Computed values

Co3Si (space group Fm-3m), neutral Si_Co (next to 4 Co and 4 Si), cell size N_atoms = 32 by r2SCAN -> D(E) averaged from about 0.4 eV below to about 0.4 eV above E_F 0.688 states/eV per atom, electron spin polarization in an energy window around E_F -51.90 %, total magnetization of the cell 30.37 Bohr magnetons, maximum local spin moment 1.725 Bohr magnetons
Ga5AlN2As4 (space group Cm), S_N (site 1 of 2), 1 out of 6 by r2SCAN+D4 -> D(E) averaged from about 0.4 eV below to about 0.4 eV above E_F 0.106 states/eV per atom
Au2Cu8Si (space group C2/m) by HISS -> D(E) averaged from about 0.4 eV below to about 0.4 eV above E_F 0.223 states/eV per atom
Nb8MnReMo2 (space group C2/m) by r2SCAN -> D(E) averaged from about 0.4 eV below to about 0.4 eV above E_F 0.645 states/eV per atom, energy of mixing ΔE_mix (reference states: Nb4ReMo and Nb4MnMo, both in space group Cmmm) 2.346 meV per atom
V2Ir3Zn (space group P4/mmm), Cu_Zn, 1 out of 4 by MS0 -> D(E) averaged from about 0.4 eV below to about 0.4 eV above E_F 0.816 states/eV per atom
Sn5Ge7 (space group P3), In_Sn (next to 1 Ge and 3 Sn), 1 out of 15 by PBEsol -> D(E) averaged from about 0.4 eV below to about 0.4 eV above E_F 0.148 states/eV per atom
ordered Ta0.25Nb0.75Pt3 (space group Fmm2) by r2SCAN -> D(E) averaged from about 0.4 eV below to about 0.4 eV above E_F 0.541 states/eV per atom, energy of mixing ΔE_mix (reference states: TaPt3 and NbPt3, both in space group Pmmn) -0.149 meV per atom
CaMgRh2Ge2 (space group C2/m), neutral Mg vacancy, 24-atom cell by r2SCAN-L -> D(E) averaged from about 0.4 eV below to about 0.4 eV above E_F 0.475 states/eV per atom
Ta2NbWRu2 (space group Cmmm) by r2SCAN -> D(E) averaged from about 0.4 eV below to about 0.4 eV above E_F 0.697 states/eV per atom
Rh2ZnIn5 (space group P42/m), neutral V_Rh, cell size N_atoms = 32 by r2SCAN -> D(E) averaged from about 0.4 eV below to about 0.4 eV above E_F 0.275 states/eV per atom
TiW7 (space group P4/mmm), Hf_Ti, 1 out of 4 by optB88-vdW -> D(E) averaged from about 0.4 eV below to about 0.4 eV above E_F 0.436 states/eV per atom
MoSi2-type Ti2Pd (space group I4/mmm), Sb_Pd, 1 out of 9 by PBEsol -> D(E) averaged from about 0.4 eV below to about 0.4 eV above E_F 0.871 states/eV per atom